| crystal | case | theory | remark | binding energy of the W 4f7/2 photoemission line (zero at the Fermi level, calibrated using one measured line) [eV] | tungsten 4f7/2 core-electron binding energy shift (ΔCEBE) from the same level in the substrate [eV] | initial-state contribution to the W 4f7/2 core-level shift relative to the substrate peak [eV] | ΔBE_final(W 4f7/2) vs. substrate peak [eV] |
|---|---|---|---|---|---|---|---|
| adsorbate-free W(110) | surface W atom (bonded to H and 10 W; level with the adsorbate-free surface's top heavy atom; one of 3 alike) beside reacted Ta(NMe2)5 (split into C8H24N4Ta (on W) and C2H6N (on W)), areal coverage of 0.88 per square nanometer | r2SCAN ΔSCF on r2SCAN+rVV10 geometries | its lab check passed, but had no case like this; other products may be lower | 31.09 | -0.30 | -0.15 | -0.15 |